crystal; theory; remark; rate per path of descending the step by a hop (25 °C) [s⁻¹]; rate per path of descending the step by a hop (100 °C) [s⁻¹]; rate per path of descending the step by a hop (250 °C) [s⁻¹]; rate per path of descending the step by a hop (400 °C) [s⁻¹]
a single Cu adatom at a close-packed step, with Ni in every second site of its edge, of Cu(100); transition-state theory on PBEsol with r2SCAN+rVV10's prefactor; "the same calculation in r2SCAN+rVV10 missed its lab check on barriers; the added element's arrangement is assumed"; 0.071; 41; 57000; 3.2e+06